Calculated properties

crystal; space group; case; theory; remark; result
trigonal Al2As3Ga; P3m1; -0.8% uniaxial strain along [1-100]; GW (G0W0@PBE); -; calculated bandgap energy 1.78 eV
LiBi; P4/mmm; -; PBE+D3; -; volume 23.0 Å³ per atom
cubic Mo2NaO4; Fd-3m; -; DFT-LDA; not the ground state; net magnetic moment μ 0.36 μB/atom
orthorhombic ordered Ge0.25Si0.75O2; Pmmm; -1% uniaxial strain along [001]; DFT (PBEsol); -; conduction-band effective mass 0.43 mₑ